When an In atom (bonded to 5 O; 2.85 Å from the defect) at interstitial H (charge -1; as a hydroxyl; nearest metals Ga at 2.6 Å, Ga at 2.6 Å, In at 2.8 Å, Ga at 3.1 Å and Ga at 3.1 Å) in amorphous In-Ga oxide (In:Ga = 1:5) is calculated with LAK on r2SCAN geometries (remark: such values missed their lab check, which had only other elements; a learned potential made the glass; metals trap two of the electrons, and in HSE06 such forms are almost never as stable as charge +1), the C_Q (e²qQ/h) of ¹¹⁵In is 132 MHz.